Simulation summary

Crystal; Space group; Case; Functional; Remark; Result
ZrSn3C4; P-43m; +1.5% uniaxial strain along [001]; RPBE; -; mean electron mass 0.39 m_e
Ti2TaNbRu4; P4/mmm; -; r²SCAN; doubtful; density of states within about 0.2 eV of the Fermi level 0.756 states/eV per atom
monoclinic scandium aluminum nitride Sc₅AlN₆; C2/m, #12; -; HSE06; -; calculated band gap 1.19 eV
cubic double perovskite NbYBa₂O₆; -; +3.6% shear strain between [110] and [001]; PET-OMAD-S (machine-learned potential); -; lowest optical phonon at the zone centre (negative if imaginary) -94.90 cm⁻¹